DFT results

Compound & Symmetry & Theory & Calculated least direct gap [eV] & Calculated band gap with spin-orbit coupling [eV] & Density [g/cm³] \\
\hline
ScTaO3F2 & Pba2 & PBE0 & 5.83 & 5.07 & 5.65 \\